At the r²SCAN+rVV10 level, a freestanding (110)-oriented monoclinic HfO2 (P21/c) thin film with a thickness of 8 cation layers (uncapped, biaxial strain: +3%) (remark: the same calculation in HSE06 missed its lab check; the k-mesh can miss a band edge) shows an ionisation energy from the bulk band edge (mean of both faces) of 6.14 eV.